* rhombohedral IrInS<sub>3</sub> (R-3), temperature: 300: Boltzmann equation in r²SCAN+rVV10 isotropically averaged lattice contribution to the thermal conductivity at 300 K (vdW-corrected r2SCAN) 8.9 W/m-K, smallest principal value of the lattice thermal conductivity tensor at 300 K from the Boltzmann transport equation with r²SCAN 5.94 W/m-K, ratio of κ<sub>L</sub> in the most conductive direction to that in the least conductive at 300 K (Boltzmann transport, r²SCAN) 1.74, r2SCAN BTE mode-averaged phonon linewidth normalized by frequency at 300 K 0.80 %, fractional contribution of intermode tunnelling to κ<sub>ph</sub> at T = 300 K from the phonon Boltzmann equation in r2SCAN 1.00 %
* tetragonal V<sub>3</sub>Cd<sub>2</sub>AgSr<sub>2</sub>O<sub>12</sub> (I4<sub>1</sub>/acd): r²SCAN bulk elastic modulus 96 GPa
* orthorhombic MgSeO<sub>4</sub> (magnesium selenate) (Imma): HSE06 magnetization M 0.00 μB/atom
* epsilon-SnCu<sub>3</sub> (Pmmn), start: r²SCAN: G0W0 from r²SCAN inelastic lifetime τ of 2 eV electrons in the G0W0 approximation 19.8 fs, G0W0 electron inelastic mean free path at 2 eV 17.4 nm, inelastic lifetime τ of 2 eV holes in the G0W0 approximation 21.2 fs, G0W0 hole inelastic mean free path at 2 eV 8.1 nm, G0W0 electron inelastic mean free path at 5 eV 4.2 nm
* tetragonal VAlMg<sub>2</sub>N<sub>4</sub> (I-4): HSE06 theoretical electronic band gap 3.84 eV
* YAl3(BO3)3(OH)3 (R3): r²SCAN, static, by perturbation theory largest zero-frequency second-harmonic coefficient d for co-polarized fields 0.61 pm/V, powder-averaged static SHG coefficient 0.44 pm/V
* orthorhombic PdRb<sub>4</sub> (Cmcm): r²SCAN+rVV10 enthalpy of formation 0.07 eV/atom
* BaCdSbF (P4/nmm): r²SCAN+rVV10 calculated density 6.36 g cm⁻³, E<sub>coh</sub> 3.86 eV/atom